Simulation summary

When Cu3Ag (P4/mmm) is calculated with BEEF-vdW, the N(E) within ~0.2 eV of EF is 0.284 states/eV per atom.
When a selenium dopant on a nitrogen site (SeN) in AuMg3N (Pm-3m) (site fraction 1/8) is calculated with LDA (remark: doubtful: it includes the strain energy of another functional's geometry), the substitutional energy is 2.98 eV.
When the neutral magnesium vacancy (VMg) (site 1 of 2) in Pb4Mg3S7 (R-3m) (supercell of 42 atoms) is calculated with LDA, the theoretical widest DOS gap near the Fermi level EF is 0.378 eV and the theoretical E_LUMO − E_HOMO is 0.000 eV.
When CdZn2S3 (R3m) is calculated with r²SCAN, the cell volume per atom is 21.4 A^3/atom.
We ran LDA on a (100)-oriented In2CuAsSe2 surface (I-4m2) (8.4 Å thick) and found that its ionization energy is 4.97 eV.
We ran GGA-PBEsol on a (001)-oriented Ru2Ta surface (I4_1/amd) (6.0 Å thick) and found that its theoretical bandgap energy is 0.00 eV.
When a chlorine dopant on an oxygen site (ClO) in a sheet of nickel(IV) oxide (site fraction 1/24) is calculated with HSE06 (remark: doubtful), the electron affinity χ is 6.78 eV.
When Bi4PbAlSr2 (Pmma) is calculated with LDA (remark: doubtful: it includes the strain energy of another functional's geometry), the formation enthalpy is -0.41 eV per atom.
We ran GGA-PBEsol on a neutral Ge vacancy (site 4 of 8) in Ge2SSe (Cm) (48-atom cell) and found that its mean outward relaxation of the nearest neighbours around the defect is 0.043 Å and its largest host-atom relaxation distance is 0.190 Å.
When Ge substituting for Ga in YGaAl2N4 (Pm) (1 in 4) is calculated with LDA, the theoretical widest DOS gap near the Fermi level EF is 1.854 eV and the theoretical E_LUMO − E_HOMO is 0.000 eV.
We ran PBEsol+DMFT on zircon-type LuVO4 (I41/amd) and found that its largest screened d-shell local moment in the paramagnetic phase is 0.032 μB and its largest instantaneous d-shell moment m_inst is 1.476 μB.
We ran GGA-PBEsol on a (110)-oriented Al4CuNi2Pt surface (P4mm) (4.1 Å thick) and found that its N(E) within ~0.2 eV of EF is 0.391 states/eV per atom.
We ran HSE12s on a tellurium dopant on a bromine site (TeBr) in a sheet of lutetium oxide bromide (with 12.5% tellurium) (remark: doubtful) and found that its work function φ is 5.74 eV.
When a (11-20)-oriented Rh4TiMg3 surface (R-3m) (10.9 Å thick) is calculated with BEEF-vdW, the work function φ is 4.39 eV.
When a tellurium dopant on an arsenic site (TeAs) in B4PAsSb2 (Pmm2) (site fraction 1/8) is calculated with HSE06 (remark: doubtful: it includes the strain energy of another functional's geometry), the substitutional energy is 2.24 eV.
We ran r²SCAN on the neutral carbon vacancy (VC) (next to 1 Nb, 1 Ta and 4 Ti) in NbTaTi2C4 (I4/mmm) (supercell of 32 atoms) and found that its mean outward relaxation of the nearest neighbours around the defect is 0.106 Å and its largest host-atom relaxation distance is 0.122 Å.